DFT results

## intermediate in the aqueous oxidation of the Ge-Ge bond of GeHF2-GeH3 (a cluster model of germanium) by peracetic acid, 3 further explicit waters, etchant at 1 mol/L, multistep oxidation; at this point: adduct
B3LYP-D4/C-PCM results
Ge-Ge bond distance (bond to the leaving group): 2.431 Å
Ge–O distance to the incoming group: 1.899 Å
∠(new ligand–central atom–leaving group): 111 deg

## gaseous Ge2⁻, doublet, anion of: digermanium
ωB97X-D3(BJ) results
Ge–Ge interatomic distance: 2.250 Å

## first transition state in the aqueous cleavage of the Ge-Ge bond of GeH2F-GeH3 (a cluster model of germanium) by F⁻, 3 further explicit waters, etchant at 1 mol/L, direct path with no adduct; at this point: Ge-F forms, Ge-O forms and Ge-Ge breaks
B3LYP-D4/C-PCM results
Ge-Ge bond distance (bond to the leaving group): 3.318 Å
modulus of the imaginary frequency ωi: 58 cm^-1

## third transition state in the aqueous cleavage of the Ge-Ge bond of GeH(GeH3)F-GeH3 (a cluster model of germanium) by F⁻, 3 further explicit waters, etchant at 1 mol/L, associative path; at this point: H transfer
B3LYP-D4/C-PCM results
Ge-Ge bond distance (bond to the leaving group): 4.203 Å
modulus of the imaginary frequency ωi: 568 cm^-1

## second intermediate in the aqueous cleavage of the Ge-Ge bond of GeH2(GeH3)-GeH3 (a cluster model of germanium) by NH3, 3 further explicit waters, etchant at 1 mol/L, direct path with no adduct; at this point: with the bond broken and a new group on the center
B3LYP-D4/C-PCM results
Ge-Ge bond distance (bond to the leaving group): 4.314 Å

## first intermediate in the aqueous cleavage of the Ge-Ge bond of Ge(GeH3)(OH)2-GeH3 (a cluster model of germanium) by F⁻ with NH4⁺, 3 further explicit waters, etchant at 1 mol/L, its parts already together, associative path; at this point: adduct
B3LYP-D4/C-PCM results
Ge-Ge bond distance (bond to the leaving group): 2.439 Å
Ge–F distance to the incoming group: 2.184 Å
∠(new ligand–central atom–leaving group): 84 deg

## transition state in the aqueous oxidation of the Ge-Ge bond of GeH2(GeH3)-GeH3 (a cluster model of germanium) by H2O2 with F⁻, 3 further explicit waters, etchant at 1 mol/L, its parts already together, one-step oxidation; at this point: 2 Ge-O bonds form, Ge-Ge breaks, O-O breaks and 2 H transfers
B3LYP-D4/C-PCM results
Ge-Ge bond distance (bond to the leaving group): 2.619 Å
modulus of the imaginary frequency ωi: 542 cm^-1
Ge-O distance (forming bond): 2.346 Å
∠(incoming group···central atom–leaving group): 55 deg

## water-solvated Ge(GeH₃)₃-GeH₃, pre-attack state, target bond denoted by the dash
B3LYP-D4/C-PCM results
Ge-Ge bond distance (bond to the leaving group): 2.438 Å

## transition state in the aqueous cleavage of the Ge-Ge bond of GeH2(GeH3)-GeH3 (a cluster model of germanium) by HF with H3O⁺, 3 further explicit waters, etchant at 1 mol/L, its parts already together, direct path with no adduct; at this point: Ge-F forms, Ge-Ge breaks and 3 H transfers
B3LYP-D4/C-PCM results
Ge-Ge bond distance (bond to the leaving group): 3.302 Å
modulus of the imaginary frequency ωi: 221 cm^-1
Ge-F distance (forming bond): 1.881 Å
∠(incoming group···central atom–leaving group): 167 deg

## second intermediate in the aqueous cleavage of the Ge-Ge bond of Ge(GeH3)F2-GeH3 (a cluster model of germanium) by HF2⁻, 3 further explicit waters, etchant at 1 mol/L, associative path; at this point: with the bond broken and a new group on the center
B3LYP-D4/C-PCM results
Ge-Ge bond distance (bond to the leaving group): 5.828 Å

## first transition state in the aqueous cleavage of the Ge-Ge bond of Ge(GeH3)(OH)2-GeH3 (a cluster model of germanium) by H2F3⁻, 3 further explicit waters, etchant at 1 mol/L, associative path; at this point: Ge-F forms
B3LYP-D4/C-PCM results
Ge-Ge bond distance (bond to the leaving group): 2.438 Å
modulus of the imaginary frequency ωi: 70 cm^-1
Ge-F distance (forming bond): 2.648 Å
∠(incoming group···central atom–leaving group): 83 deg

## first intermediate in the aqueous cleavage of the Ge-Ge bond of Ge(OH)3-GeH3 (a cluster model of germanium) by water, 3 further explicit waters, in pure water, associative path; at this point: adduct
B3LYP-D4/C-PCM results
Ge-Ge bond distance (bond to the leaving group): 2.444 Å